{"formula": "dissociative ionization of gaseous AlCl₂(OH₂) to AlCl₂⁺ + H₂O + 2e⁻ by electron impact", "xc": "PBE0-D3(BJ)//ωB97X-D3(BJ)", "remark": "not checked against measurements", "0 K thermochemical limit for the reaction [eV]": 8.76}
{"formula": "gas-phase dissociative electron attachment e⁻ + Ta(allyl)Cl4 → TaCl4⁻ + allyl", "xc": "PBE0-D3(BJ)//ωB97X-D3(BJ)", "remark": "not checked against measurements; a ground state's spin is unsure", "0 K thermochemical limit for the reaction [eV]": 0.05}
{"formula": "gas-phase dissociative electron attachment e⁻ + InH2(OiPr) → InH(OiPr) + H⁻", "xc": "r2SCAN-D4//ωB97X-D3(BJ)", "remark": "not checked against measurements", "0 K thermochemical limit for the reaction [eV]": 2.10}
{"formula": "the gas-phase dissociative ionization e⁻ + MoCl5 → MoCl4 + Cl⁺ + 2 e⁻", "xc": "B2GP-PLYP-D3(BJ)//ωB97X-D3(BJ)", "remark": "not checked against measurements", "0 K thermochemical limit for the reaction [eV]": 14.90}